DFT results

compound	symmetry	system	method	remark	result
tetragonal Li₂ZnTiO₄	I4̄2m, No. 121	-	r²SCAN+U	-	ΔEf -2.5 eV per atom
trigonal AgAuHg	P3m1, No. 156	-	G0W0 from r²SCAN	-	inelastic lifetime τ of 2 eV electrons in the G0W0 approximation 16.8 fs; electron IMFP at 2 eV (G0W0) 21.2 nm; electron IMFP at 5 eV (G0W0) 4.3 nm; quasihole lifetime at 2 eV from one-shot GW 16.2 fs; inelastic mean free path (IMFP) of 2 eV holes from G₀W₀ 14.7 nm
orthorhombic BeAl₃As₃S(010)	Pmn2₁, No. 31	-	r²SCAN	-	ionization potential 5.5 eV
cubic TaMoRe₂(211)	Fm3̄m, No. 225	-	r²SCAN	-	surface energy γ 3.2 J/m²
KHf2Zr6As4Te8	P-3m1	-	r²SCAN	-	mass density 5.83 g/cc; formation energy ΔEcp relative to the most competing phases 3 meV atom⁻¹; E_coh per atom 4.88 eV per atom; DOS(EF) 0.36 per eV per atom
trigonal Ga₃AlTeSe₃	P3m1, No. 156	-	TASK	-	calculated VBM–CBM gap 1.8 eV
Cs2Sc(HPO3)2F	P-3m1	-	r²SCAN	-	atomic volume 17 Å³/atom
CaPd3O4	Pm-3n	gap: HSE06, wavelength: 193, period: 100, width: 30, height: 150	an index that was given by hand	with an index that was given by hand	extinction ratio of the wire grid at 193 nm 48.5 dB; 193 nm transmittance as a wire-grid polarizer 28 %; 193 nm refractive index (RI) of the film 2.19; Im(ñ) of the film at 193 nm 1.14
trigonal GdSbSiO₆	P312, No. 149	-	r²SCAN	-	mass density 6.28 g/cc; formation energy ΔEcp relative to the most competing phases 55 meV atom⁻¹; E_coh per atom 5.81 eV per atom
Ca3HfAs2F4	P-3m1	-	r²SCAN	-	bulk modulus 83 GPa
ZnIn2SnN4	Pmn21	-	r²SCAN	-	net magnetization 0.0 μ_B/atom
trigonal Cs₂Lu₄Ga₄Hf₄O₂₁	P3, No. 143	-	r²SCANh	without LO-TO splitting	maximum zone-center phonon frequency (no LO-TO splitting) 703 1/cm
rhombohedral AlSi₈As	R3m, No. 160	-	HSE06 with spin-orbit coupling where it matters, over all directions	-	electron effective mass 0.31 m₀
orthorhombic MgSiAs₂ (magnesium silicon arsenide)	Pna2₁, No. 33	(110)-oriented surface	r²SCAN	may be polar	surface energy γ 0.7 J/m²
tetragonal BaSrF	P4/nmm, No. 129	-	r²SCAN	-	ΔEf -2.1 eV per atom
cubic SrHoNiH₅	P2₁3, No. 198	-	Meep, on r²SCAN with the gap of HSE06	-	extinction ratio of the wire grid at 193 nm 39.1 dB; 193 nm transmittance as a wire-grid polarizer 29 %
rhombohedral LiCa₂C₆S₂	R3m, No. 160	-	PBEsol	-	ΔEf -0.8 eV per atom
rhombohedral PdPtSe₂	R3̄m, No. 166	-	HSE06	-	mass density 8.76 g/cc; formation energy ΔEcp relative to the most competing phases 234 meV atom⁻¹
monoclinic Co₃BeSi₄	C2/m, No. 12	-	PBEsol	-	mass density 5.35 g/cc; formation energy ΔEcp relative to the most competing phases 59 meV atom⁻¹; DOS(EF) 0.42 per eV per atom
BaLaNb2O3N3	Pc	-	HSE06	-	calculated direct gap Eg^dir 2.37 eV; calculated Eg (with SOC) 2.36 eV; mass density 6.66 g/cc; formation energy ΔEcp relative to the most competing phases 10 meV atom⁻¹
orthorhombic Zr₄O₅N₂	Fmm2, No. 42	-	r²SCAN	-	atomic volume 12 Å³/atom
LaTa3O6	P6322	-	HSE06	-	net magnetization 0.0 μ_B/atom
trigonal Si₈BC₈P	P3m1, No. 156	-	Boltzmann equation in r²SCAN+rVV10	without scattering by electrons	max/min LTC anisotropy at 300 K (DFT-r2SCAN + BTE) 1.42; κ_lat along the lowest-conductivity axis (T = 300 K, BTE, r²SCAN) 263.79 W/(m K); Tr(κL)/3 at 300 K from DFT (r2SCAN) and the Boltzmann transport equation 338.34 W/(m K); average κ_lat (r2SCAN+vdW, 300 K, grain size 20 nm) 29.18 W/(m K)
rhombohedral Li₂GeTeO₆	R3, No. 146	temperature: 300, grain: 20	Boltzmann equation in PET-MAD, on a structure that the potential relaxed and DFT didn't	-	mean LTC at 300 K (phonon Boltzmann equation, machine-learned force field) 13.44 W/(m K); BTE-calculated κ_latt in the direction of easiest heat flow at 300 K (ML interatomic potential) 15.27 W/(m K); Boltzmann-transport lattice thermal conductivity κl along the poorest-conducting direction at 300 K from a machine-learned force field 12.53 W/(m K); ratio of κL along the most conductive direction to that along the least conductive at 300 K (Boltzmann transport, ML interatomic potential) 1.22; MLIP-BTE average κ_lat at 300 K with no isotope scattering 13.75 W/(m K); average phonon linewidth as a percentage of frequency at 300 K from a BTE calculation with a machine learning potential (MLP) 1.22 %